We ran DFT-PBEsol on NaLiTe(010) surface in Pnma (11.4 Å film) and found that its CBM depth below vacuum is 2.60 eV.

We ran HISS on CuO2Br(11-20) surface in R-3m (6.3 Å film) (remark: doubtful) and found that its CBM depth below vacuum is 6.15 eV.

We ran DFT-PBEsol on In2HfSiO7(010) surface in Cm (4.4 Å film) and found that its CBM depth below vacuum is 4.11 eV.

When Fr4RbBr5(010) surface in Immm (7.3 Å film) is calculated with DFT-PBEsol, the CBM depth below vacuum is 1.58 eV.

When the (100) surface of In3Al2N2P3 in Imm2 (7.5 Å film) is calculated with r²SCAN+D3(BJ), the CBM depth below vacuum is 4.27 eV.

We ran DFT-PBEsol on the (100) surface of Cu2AlBS4 in I-4 (5.1 Å film) (remark: doubtful: the cells may differ in a second way, such as a distortion that only some of them made, so their differences needn't come from the stated change) and found that its CBM depth below vacuum is 4.43 eV.

When Al2Te3(010) surface in Cc (19.0 Å film) is calculated with DFT-r2SCAN, the CBM depth below vacuum is 3.90 eV.

When PbMn2Cl6(11-20) surface in P-31m (12.9 Å film) is calculated with HISS, the CBM depth below vacuum is 3.07 eV.

When MgBeSn2As4(100) surface in I-4 (11.6 Å film) is calculated with DFT-HSE06, the CBM depth below vacuum is 3.69 eV.

We ran DFT-r2SCAN on Ba3In2As4(010) surface in C2/m (8.8 Å film) and found that its CBM depth below vacuum is 3.13 eV.

We ran DFT-PBEsol on Pb4CdS5(001) surface in I4/m (11.7 Å film) and found that its CBM depth below vacuum is 3.17 eV.

When S_O in a sheet of Ge2O3 (1 in 18) is calculated with DFT-HSE06 (remark: doubtful), the CBM depth below vacuum is 1.92 eV.

When the (010) surface of AgSbSe in Pnma (4.3 Å film) is calculated with DFT-r2SCAN, the CBM depth below vacuum is 4.62 eV.

We ran DFT-HSE06 on a (001) film of BaMgS2 (about 9 Å thick (on the ordered crystal's own axes), with Pb for the outermost Ba) and found that its CBM depth below vacuum is 3.49 eV.

When Cd3ZnSTe3(11-20) surface in R3m (4.4 Å film) is calculated with DFT-r2SCAN, the CBM depth below vacuum is 3.28 eV.

When Tl2Cu2SnSe4(110) surface in Fmm2 (12.0 Å film) is calculated with DFT-PBEsol, the CBM depth below vacuum is 4.57 eV.

When the (010) surface of RbK2Cl3 in Immm (9.5 Å film) is calculated with DFT (LDA), the CBM depth below vacuum is 1.66 eV.

When Ti2GeO6(001) surface in P4_2/mnm (13.2 Å film) is calculated with DFT-r2SCAN, the CBM depth below vacuum is 4.31 eV.

We ran DFT-r2SCAN on CuIrS2(001) surface in C2/m (12.2 Å film) and found that its CBM depth below vacuum is 4.60 eV.

We ran DFT-r2SCAN on K2PuCl6(110) surface in C2/m (11.7 Å film) (remark: doubtful: the cells may differ in a second way, such as a distortion that only some of them made, so their differences needn't come from the stated change) and found that its CBM depth below vacuum is 5.46 eV.

When a sheet of TaWReS6 in Cm (3 layers) is calculated with DFT (LDA) (remark: doubtful), the CBM depth below vacuum is 4.69 eV.

We ran DFT-HSE06 on the (100) surface of MgPbSe2 in C2/m (16.2 Å film) and found that its CBM depth below vacuum is 3.19 eV.

We ran r²SCAN+D3(BJ) on a sheet of CuC4N2H4Cl2 in C2/m (3 layers) and found that its CBM depth below vacuum is 4.77 eV.

When Va_Br^{0} (next to 1 Cd and 2 V) in a sheet of V2CdBr6 (27-atom cell) is calculated with r²SCAN+rVV10 (remark: not the ground state; doubtful), the CBM depth below vacuum is 5.63 eV.